Calculated properties

NaSSeTa [#186], (11$\bar{2}$0) surface by r²SCAN+rVV10 => surface formation energy 1.06 J/m^2
Cd$_4$GeS$_6$ [#9], (11$\bar{1}$) surface by r2SCAN => surface formation energy 0.41 J/m^2
HgP$_4$Sn$_2$Zn [#82], (101) surface by r2SCAN (remark: may be polar) => surface formation energy 0.75 J/m^2
H$_4$K$_2$Zn [#62], (001) surface by r2SCAN => surface formation energy 0.23 J/m^2
Li$_2$Na$_3$NbO$_6$ [#15], (10$\bar{2}$) surface by r2SCAN => surface formation energy 0.59 J/m^2
K3SbO [Cm], (20-1) surface by r²SCAN+rVV10 (remark: may be polar) => surface formation energy 0.29 J/m^2
Al$_{10}$Ca$_2$Ga$_4$O$_{32}$Sr$_{10}$Te [#82], (100) surface by r2SCAN (remark: perhaps lowered by a distortion) => surface formation energy 1.18 J/m^2
Cs2CuSbO4 [P21/m], (101) surface by r2SCAN (remark: perhaps lowered by a distortion) => surface formation energy 0.28 J/m^2
AlGaSe$_3$ [#9], (010) surface by r²SCAN+rVV10 => surface formation energy 0.61 J/m^2
Ca2TiO4 [Pbam], (101) surface by r2SCAN => surface formation energy 0.92 J/m^2
Li11Ti24N36 [Cmm2], (201) surface by r2SCAN => surface formation energy 0.98 J/m^2
SSc$_2$Te [#160], (01$\bar{1}$8) surface by r²SCAN+rVV10 => surface formation energy 1.02 J/m^2
Sm2FeRh5B2 [P4/mbm], (101) surface by r2SCAN => surface formation energy 1.68 J/m^2
Na$_4$O$_{12}$Si$_3$Sn$_2$ [#167], (11$\bar{2}$6) surface by r2SCAN (remark: perhaps lowered by a distortion) => surface formation energy 1.23 J/m^2
FeN$_2$O$_6$ [#15], (110) surface by r²SCAN+U+rVV10 => surface formation energy 0.27 J/m^2
Al$_4$C$_5$Ti$_2$ [#166], (0001) surface by r2SCAN => surface formation energy 1.12 J/m^2
RuSc$_6$Te$_2$ [#189], (10$\bar{1}$0) surface by LDA => surface formation energy 0.96 J/m^2
OSc$_4$Sn [#15], (310) surface by r2SCAN => surface formation energy 1.32 J/m^2
Cu$_2$PtZn [#123], (221) surface by r²SCAN+rVV10 => surface formation energy 2.02 J/m^2
Pd3Pb3Bi4 [I4/m], (103) surface by r²SCAN+rVV10 => surface formation energy 0.68 J/m^2
BiLiLu$_2$O$_6$ [#14], (011) surface by r2SCAN => surface formation energy 1.08 J/m^2
Be$_8$Ge$_8$NP$_{15}$ [#1], (2$\bar{1}$0) surface by r2SCAN (remark: may be polar) => surface formation energy 1.15 J/m^2
In2Cr3O12 [P213], (110) surface, no spin by r2SCAN (remark: perhaps lowered by a distortion) => surface formation energy 0.58 J/m^2
HfPt$_5$Sn [#123], (113) surface by LDA => surface formation energy 1.92 J/m^2
Mg$_2$O$_8$Sn$_3$ [#186], (0001) surface by r2SCAN (remark: may be polar) => surface formation energy 0.95 J/m^2
Hg$_2$Ru$_6$Ta$_{11}$ [#139], (001) surface by PBEsol => surface formation energy 0.55 J/m^2
CGaLa$_3$ [#62], (100) surface by PBEsol => surface formation energy 0.83 J/m^2
Bi$_{16}$Se$_3$ [#166], (0001) surface by r²SCAN+D4 => surface formation energy 0.20 J/m^2
LiO$_{32}$Sr$_{15}$ [#1], (001) surface by r2SCAN => surface formation energy 0.42 J/m^2
Li$_2$N$_4$Zr$_3$ [#166], (0001) surface by r2SCAN => surface formation energy 0.47 J/m^2
GaAl2Ge2As3 [R3m], (10-17) surface by r2SCAN => surface formation energy 1.02 J/m^2
IrLaNi [#74], (001) surface, without spin polarization by r2SCAN => surface formation energy 1.41 J/m^2